DFT results

At the rev-vdW-DF2 level, CH$_{3}$NH$_{2}$ on Ni-terminated δ-Ni$_{2}$Si(100), axes b < a < c shows a d(N_ads–Ni_surf), shortest of 2.00 Å, a C–H bond length in the adsorbate of 1.10 Å, a C–N bond length in the adsorbate of 1.48 Å and a N–H bond length in the adsorbate of 1.02 Å. At the r2SCAN+rVV10 level, NH$_{3}$ on clean NiO(100) (coverage 0.73 per nm², intact) (remark: no Hubbard U) shows a length of the shortest adsorbate-to-surface N-Ni bond of 2.05 Å and a largest Δr(N–H) upon adsorption of 0.002 Å. According to rev-vdW-DF2, iPr-dad adsorbed on Ni(111) (iPr-dad: 1,4-diisopropyl-1,4-diazabutadiene) has a d(N_ads–Ni_surf), shortest of 1.91 Å, a d(C_ads–Ni_surf), shortest of 2.04 Å, a longest carbon-carbon bond length in the adsorbate of 1.53 Å and a r$_{max}$(C–N), adsorbate-internal bonds of 1.50 Å. At the r2SCAN+rVV10 level, atomic N adsorbed on bare NiSi(010), in the setting Pnma, whose b is the shortest axis (coverage 0.89 per nm²) (remark: the thin slab distorts; the surface is metastable, as it has a lower form) shows a length of the shortest adsorbate-to-surface N-Ni bond of 1.98 Å and a length of the shortest adsorbate-to-surface N-Si bond of 1.73 Å.